Calculated properties

At the ωB97M-V//ωB97X-D3(BJ) level, gaseous CrO2 (name: chromium dioxide) shows an adiabatic electron affinity EA_ad of 2.50 eV.
At the r2SCAN-D4/SMD//B3LYP-D4 level, HF-induced Si–H bond breaking in the silicon model cluster Si(SiH3)3–H in water (extra explicit waters: 2, etchant: 1 M, mechanism: associative) (remark: this method missed its lab check; in ωB97M-V/SMD it lies below a neighboring minimum, so is no barrier from that side) shows a free energy of TS1 with respect to the isolated reactants at 25 °C (Si–F formation with 2 H transfers) of 110.0 kJ mol⁻¹.